Computed values

Si0.5Ge0.5(100)-(2×1), with one Cl on each dimer atom, etch step (*Si)SiCl3 → *SiCl + SiCl2(g) (SiCl2 leaving; once the site has reacted with 2 Cl2), at the Si that starts bonded to Cl at 2.05, Cl at 2.05, Cl at 2.06 and Si at 2.46 Å, whose 2.06 Å bond breaks, whose 2.46 Å bond breaks, 1.22 nm² cell by r2SCAN+rVV10 (remark: this method missed its lab check on desorption; includes the strain of a crowded layer; may include the relief of strain in an etched pit; one random arrangement of the alloy) => reaction energy (to the separated products) 1.07 eV, desorption energy of the gaseous product 0.36 eV
zircon-type hafnium(IV) silicate, Hᵢ-B_Si associate, charge -1, spin 1/2, about C1 symmetry, nucleus: B with 3 O at 1.44 to 1.48 Å, part of the defect and with the most spin by PBEsol on HSE06 geometries (remark: this charge is never the stable one) => isotropic ¹¹B hyperfine coupling a 199 MHz, axial ¹¹B hyperfine coupling b (A∥ = a + 2b) 26.0 MHz, quadrupole coupling eQVzz/h of ¹¹B -0.53 MHz, net spin on the atom (in its Voronoi cell) 0.388 electrons
(101) surface of α-cristobalite SiO₂ with a single-silanol density of 4.9 nm⁻², V atom (in C6H18N3V; bonded to 3 N, and to O of the surface) of the adsorbed product of the step O-H* + V(NMe2)4 → O-V(NMe2)3* + HNMe2, at a coverage of 0.61/nm² by r2SCAN on r2SCAN+rVV10 geometries (remark: the product may have lower forms) => Bader charge of V (ground state) 1.90 e, Bader charge of V (with the core hole, counting its charge) 1.65 e, local spin moment of V (ground state) 1.07 μB, local spin moment of V (with the core hole) 1.79 μB, adsorbate's gain of Bader electrons with the core hole (which overstates the charge transfer) 0.21
Ir(111), with a quarter layer of O in fcc hollows (2×2), band of the C-C stretch of CH bonded to two C and Ru (mixed with the bend of CH bonded to two C and Ru; C-C stretch of CH2 bonded to two C; the 3rd highest in wavenumber of 4 such; one mode per cell) at the reacting site after the step Ru(EtCp)2 → C14H17Ru* + H* (Ru(EtCp)2 dissociates at a C-H bond of an ethyl's CH3), cell covering 1.0 square nanometres by r2SCAN+rVV10 (remark: not checked against measurements; the product may have lower forms) => infrared intensity (per cell, field normal to the surface) 0.1 km/mol
β-Si₃N₄(101̄0) surface with NH₂ and NH densities of 4.5 and 4.5 per nm², after 1.5 HF per nm² were adsorbed, reaction HF(g) → HF(surface, split or whole), simulation cell with a 1.32 nm² cross-section parallel to the surface by HSE06//r2SCAN+rVV10 (remark: not checked against measurements) => mean reaction energy (from zero up to this coverage) -1.41 eV, mean reaction energy (from 0.8 per nm² up to this coverage) -1.41 eV
HF-mediated Al–As bond scission in the AlAs model cluster AlCl₂(H₂O)-AsH₂ in water, with 3 extra water molecules treated explicitly, 1 mol L⁻¹ etchant, direct pathway involving no adduct by ωB97M-V/SMD//B3LYP-D4 (remark: this method missed its lab check; the metal has fewer neighbors than in many solids, so may react far more easily than its film; the metal may hold too few waters; ωB97M-V's barriers on metals are below measured ones) => Gibbs energy barrier at 25 °C (largest rise from the reactants or any minimum reached first) 67.2 kJ/mol, log10 of the Eyring rate per bond in s⁻¹ (25 °C, 1 mol/L of etchant) 1.0
ZrSiO₄ (zirconium(IV) silicate) in I4₁/amd, tetragonal, Y_Zr center, charge 0, spin 1/2, about C1 symmetry, nucleus: O with 1 Si at 1.60 Å, 1 Zr at 2.16 Å and 1 Y at 2.37 Å, 2.46 Å from the atom with the most spin by DFT-HSE06 (remark: the defect's images may have set the spin's place) => isotropic ¹⁷O hyperfine coupling a -3.76 MHz, axial ¹⁷O hyperfine coupling b (A∥ = a + 2b) -12.8 MHz, quadrupole coupling eQVzz/h of ¹⁷O 3.57 MHz, field-gradient asymmetry η 0.51, net spin on the atom (in its Voronoi cell) 0.071 electrons, net s spin on the atom (in its PAW sphere) 0.001 electrons
gas-phase formation of MoO(CH₃)Cl₃ and In(CH₃)₂Cl from MoOCl₄ and In(CH₃)₃ via ligand exchange by ωB97X-D3(BJ) => Mo-C distance (new bond in the first product) 2.16 Å, Mo-C Mayer bond order (new bond in the first product) 1.03, Hirshfeld charge on the Mo in the first product 0.81 e, In-Cl distance (new bond in the second product) 2.36 Å, In-Cl Mayer bond order (new bond in the second product) 0.92, Hirshfeld charge on the In in the second product 0.62 e
wurtzite ZnO containing 25 at.% cadmium relative to total cations, (0001) film, 0% biaxial strain, Zn₃₆Cd₁₂O₄₈ SQS cell, homogeneous polarization switching via the h-BN-like structure by HSE06 on r2SCAN+rVV10 geometries => calculated band gap (at the transition state) 2.33 eV
ZnSe (space group F-43m) doped with 6.9×10²⁰ cm⁻³ I occupying 3.12% of the Se sublattice, neutral dopants in a periodic supercell, undoped r2SCAN lattice parameters, without SOC by HSE06 on r2SCAN geometries (remark: this method missed its lab check; the sampled k-points may miss some valleys) => rise of the absorption edge (undoped host with as many electrons in jellium) 1.273 eV, optical effective mass (undoped host with as many electrons in jellium) 0.364 m_e, unscreened plasma energy (undoped host with as many electrons in jellium) 1.61 eV
normal Al–O bond near the interface of SiO₂ with the polar faces of Al₀.₂₅Ga₀.₇₅N, 0.1 Å into the amorphous SiO2 from interface 1, the metal face, (0001), of Al0.25Ga0.75N against SiO2, total charge 0, reaction: Al-O + H2O → Al-OH + H-O by HISS + transition-state theory with a kT/h prefactor (remark: one path at one site in one model; may include a change elsewhere in the stack; not checked against measurements) => log10 of the zero-point-corrected forward rate per second (at 125 °C) -17.5, log10 of the zero-point-corrected forward rate per second (at 400 °C) -4.9
monoclinic zirconium(IV) oxide in P2₁/c, monoclinic, N_O-Al_Zr associate, charge +3, spin 1/2, on the O site with 3 Zr at a mean 2.09 Å, about C1 symmetry, nucleus: Zr with 7 O at 2.07 to 2.31 Å, 3.23 Å from the atom with the most spin by DD-PBE0 on HSE06 geometries (remark: the isotropic part is numerically unsure by about 3 MHz; the isotropic part lacks core polarization) => isotropic ⁹¹Zr hyperfine coupling a -19.9 MHz
gas-phase addition MoO2Br2 + SiCl(CH3)3 → MoO(Si(CH3)3(O))Br2Cl by ωB97M-V//ωB97X-D3(BJ) (remark: not checked against measurements) => reaction enthalpy at 298 K -26.5 kJ/mol, Gibbs energy of reaction at 100 °C and 1 bar 39.1 kJ/mol, Gibbs energy of reaction at 200 °C and 1 bar 57.9 kJ/mol, Gibbs energy of reaction at 300 °C and 1 bar 76.7 kJ/mol, Gibbs energy of reaction at 400 °C and 1 bar 95.4 kJ/mol
amorphous InGaZnO₄ with a low mass density of 4.75 g cm⁻³, metal atom (of those within 4 Å) whose 1s level changes most at interstitial H (charge +1) by HSE06 on r2SCAN geometries (remark: such values missed their lab check; a learned potential made the glass; some sites aren't minima in HSE06; some sites include a lasting rearrangement of the glass) => size of the quadrupole coupling C_Q of ⁶⁷Zn (mean over 12 sites where that is Zn) 36.9 MHz, size of the quadrupole coupling C_Q of ⁶⁷Zn (lowest of 12 sites where that is Zn) 9.7 MHz, size of the quadrupole coupling C_Q of ⁶⁷Zn (highest of 12 sites where that is Zn) 56.6 MHz, scatter (1σ) of the size of the quadrupole coupling C_Q of ⁶⁷Zn (over 12 sites where that is Zn) 16.9 MHz, size of the quadrupole coupling C_Q of ⁶⁷Zn (mean over the 5 sites where it's bonded to 3 O) 51.0 MHz
amorphous HfF4, ligand transfer F* + HI → I* + HF, which hands I to a top Hf atom (originally bonded to 6 F), 1.39 nm² cell by r2SCAN+rVV10 (remark: this method missed its lab check on barriers; one site of one small amorphous model) => activation barrier (from the adsorbed state) 0.54 eV, transition-state energy (relative to the separated reactants) 0.04 eV, reverse barrier (from the adsorbed products) 0.26 eV, overall barrier (largest rise from any state to a later one, desorption included) 0.80 eV
a single Fe adatom at a close-packed step of Mo(110) by transition-state theory on r2SCAN+rVV10 (remark: this method missed its lab check on barriers; the slab's magnetism may be an artefact) => rate per path of hopping on the terrace (25 °C) 160000 s⁻¹, rate per path of hopping on the terrace (100 °C) 4.2e+06 s⁻¹, rate per path of hopping on the terrace (250 °C) 1.7e+08 s⁻¹, rate per path of hopping on the terrace (400 °C) 1.4e+09 s⁻¹